Calculated properties

| compound | symmetry | case | experimental value | functional | result |
|---|---|---|---|---|---|
| B20 CrSi | - | - | density = 5.43 g/cm³ (cubic, theoretical density) | r²SCAN | ρ_calc 5.39 g cm⁻³; decomposition energy ΔE_d (compound minus competing phases) 70 meV per atom; atomisation energy per atom 4.25 eV/atom; density of states at the Fermi energy 0.39 per eV per atom |
| Ge2SiS6 | I-42d | - | - | r2SCAN+rVV10 | ρ_calc 2.96 g cm⁻³; decomposition energy ΔE_d (compound minus competing phases) 0 meV per atom; atomisation energy per atom 4.01 eV/atom |
| Ca₄ScAsS₄ | No. 139 | - | - | r²SCAN | ρ_calc 3.01 g cm⁻³; decomposition energy ΔE_d (compound minus competing phases) 45 meV per atom; atomisation energy per atom 4.95 eV/atom |
| AlGe3MoN5 | P-1 | - | - | r²SCAN | ρ_calc 4.70 g cm⁻³; decomposition energy ΔE_d (compound minus competing phases) 302 meV per atom; atomisation energy per atom 4.72 eV/atom |
| Rb₂K₂ZrPo₄ | No. 142 | - | - | r²SCAN | ρ_calc 4.57 g cm⁻³; decomposition energy ΔE_d (compound minus competing phases) 71 meV per atom; atomisation energy per atom 2.93 eV/atom |
| TlPbI₃ | No. 63 | - | density = 6.44 g/cm³ (X-ray density from unit cell) | r2SCAN+rVV10 | ρ_calc 6.48 g cm⁻³; decomposition energy ΔE_d (compound minus competing phases) -1 meV per atom; atomisation energy per atom 2.70 eV/atom |
| Cs3Sb3O8 | P-3m1 | - | - | r²SCAN | ρ_calc 5.11 g cm⁻³; decomposition energy ΔE_d (compound minus competing phases) 182 meV per atom; atomisation energy per atom 3.79 eV/atom |
| Fr₂Te | No. 62 | - | - | r2SCAN+rVV10 | ρ_calc 6.11 g cm⁻³; decomposition energy ΔE_d (compound minus competing phases) -126 meV per atom |
| ErFe₃N₄ | No. 152 | - | - | r²SCAN | ρ_calc 6.85 g cm⁻³; decomposition energy ΔE_d (compound minus competing phases) 122 meV per atom |
| MnTi2Te4 | P-3m1 | - | - | r2SCAN+rVV10 | ρ_calc 6.18 g cm⁻³; atomisation energy per atom 4.04 eV/atom; density of states at the Fermi energy 0.329 per eV per atom |
| NbMnB | No. 189 | - | - | r²SCAN | ρ_calc 7.97 g cm⁻³; decomposition energy ΔE_d (compound minus competing phases) 69 meV per atom; atomisation energy per atom 5.78 eV/atom; density of states at the Fermi energy 0.40 per eV per atom |
| Fe₈P | No. 194 | - | - | r²SCAN | ρ_calc 7.54 g cm⁻³; decomposition energy ΔE_d (compound minus competing phases) 48 meV per atom; atomisation energy per atom 4.59 eV/atom; density of states at the Fermi energy 0.54 per eV per atom |
| SbSiTe₄ | No. 147 | - | - | r2SCAN+rVV10 | ρ_calc 5.40 g cm⁻³; decomposition energy ΔE_d (compound minus competing phases) 57 meV per atom; atomisation energy per atom 3.00 eV/atom |
| BiAtO₂ | No. 166 | - | - | r²SCAN | ρ_calc 8.78 g cm⁻³; decomposition energy ΔE_d (compound minus competing phases) 284 meV per atom; density of states at the Fermi energy 0.24 per eV per atom |
| Al₄Si₃ | No. 115 | - | - | r²SCAN | ρ_calc 2.53 g cm⁻³; decomposition energy ΔE_d (compound minus competing phases) 30 meV per atom; atomisation energy per atom 4.02 eV/atom; density of states at the Fermi energy 0.21 per eV per atom |
| Ba₃Mn₂As₂Te₂ | No. 139 | - | - | r2SCAN+rVV10 | ρ_calc 5.85 g cm⁻³; decomposition energy ΔE_d (compound minus competing phases) 65 meV per atom; atomisation energy per atom 4.18 eV/atom |
| CrBi₃As | No. 2 | - | - | r2SCAN+rVV10 | ρ_calc 8.91 g cm⁻³; decomposition energy ΔE_d (compound minus competing phases) 74 meV per atom; atomisation energy per atom 2.98 eV/atom; density of states at the Fermi energy 0.19 per eV per atom |
| ZnGa₂SiS₆ | No. 3 | - | - | r2SCAN+rVV10 | ρ_calc 3.40 g cm⁻³; decomposition energy ΔE_d (compound minus competing phases) 12 meV per atom; atomisation energy per atom 3.94 eV/atom |
| PtHfTeSe₆ | No. 1 | - | - | r2SCAN+rVV10 | ρ_calc 6.68 g cm⁻³; decomposition energy ΔE_d (compound minus competing phases) 35 meV per atom; atomisation energy per atom 4.14 eV/atom |
| La4SbO4I | C2/m | - | - | r²SCAN | ρ_calc 6.32 g cm⁻³; decomposition energy ΔE_d (compound minus competing phases) 10 meV per atom; atomisation energy per atom 6.21 eV/atom |
| MnFeB₂ | No. 31 | - | - | PBEsol | ρ_calc 6.96 g cm⁻³; decomposition energy ΔE_d (compound minus competing phases) -4 meV per atom; density of states at the Fermi energy 0.54 per eV per atom |
| NiSb₃O₆ | No. 147 | - | - | r2SCAN+U+rVV10 | ρ_calc 5.18 g cm⁻³; decomposition energy ΔE_d (compound minus competing phases) 96 meV per atom |
| Bi₂ZnTiO₆ | No. 8 | - | - | r2SCAN+D4 | ρ_calc 7.63 g cm⁻³; decomposition energy ΔE_d (compound minus competing phases) 38 meV per atom |
| Sn₂GeSi | No. 2 | - | - | r²SCAN | ρ_calc 4.95 g cm⁻³; decomposition energy ΔE_d (compound minus competing phases) 57 meV per atom; atomisation energy per atom 3.71 eV/atom; density of states at the Fermi energy 0.03 per eV per atom |
| Au₂Ga₂SiO₄ | No. 14 | - | - | r²SCAN | ρ_calc 7.86 g cm⁻³; decomposition energy ΔE_d (compound minus competing phases) 67 meV per atom; atomisation energy per atom 4.92 eV/atom; density of states at the Fermi energy 0.10 per eV per atom |
| Ti₂SeS₂ | No. 15 | - | - | HSE06+D3 | ρ_calc 4.31 g cm⁻³ |
| Mg₄Si | No. 166 | - | - | r²SCAN | ρ_calc 1.86 g cm⁻³; decomposition energy ΔE_d (compound minus competing phases) 134 meV per atom; atomisation energy per atom 2.29 eV/atom; density of states at the Fermi energy 0.24 per eV per atom |
| Nd₂Se₃ | No. 62 | spin polarization neglected | Nd2Se3 (I-43d): density = 6.67 g/cm³ | r²SCAN | ρ_calc 6.48 g cm⁻³ |
| Ba2MnF7 | C2/m | - | - | r2SCAN+U | ρ_calc 4.85 g cm⁻³; decomposition energy ΔE_d (compound minus competing phases) 13 meV per atom |
| MgSiTeO₅ | No. 63 | - | - | r2SCAN+rVV10 | ρ_calc 4.17 g cm⁻³; decomposition energy ΔE_d (compound minus competing phases) 218 meV per atom; atomisation energy per atom 5.09 eV/atom |
| Y2CoSe2F4 | P-1 | - | - | r2SCAN+rVV10 | ρ_calc 5.32 g cm⁻³; decomposition energy ΔE_d (compound minus competing phases) 67 meV per atom; atomisation energy per atom 5.61 eV/atom; density of states at the Fermi energy 0.07 per eV per atom |
| Mg₃TeO₅ | No. 11 | - | - | r2SCAN+rVV10 | ρ_calc 4.49 g cm⁻³; decomposition energy ΔE_d (compound minus competing phases) 57 meV per atom; atomisation energy per atom 4.85 eV/atom |